Calculated properties

a shorted capacitor of polar (Pca21) Hf0.5Zr0.5O2 (001) between N-ended TiN(111) electrodes, 8 cation planes thick, ordered alloy, rock-salt TiN strained to fit the film, abrupt single-domain model, polarization counted from cubic fluorite, with 1 O removed for each outermost cation at its top interface, polarized toward the top interface | LDA on r²SCAN+rVV10 geometries (remark: not checked against measurements; an electrode reconstructed) | out-of-plane internal field E_int in the film (positive if parallel to the polarization) -4.3 MV/cm